First-principles data

Q: What does HISS+SOC give for the (110) IrPtSi surface in #216 (6.0 Å thick) (remark: doubtful)?
A: The density of states within about 0.2 eV of the Fermi level is 0.372 states/eV per atom.

Task: estimate the HSE06 result for the (110) ScZr4N5 surface in #87 (15.2 Å thick).
Answer: density of states within about 0.2 eV of the Fermi level 0.249 states/eV per atom

Q: What does HISS give for the (001) surface of Zr6N2O in Pnnm (19.5 Å film)?
A: The density of states within about 0.2 eV of the Fermi level is 0.411 states/eV per atom.

Task: estimate the MS-PBEl result for a (110) slab of SrCaAuAg (t ≈ 8 Å, outermost Ag atoms replaced with Zn).
Answer: density of states within about 0.2 eV of the Fermi level 0.833 states/eV per atom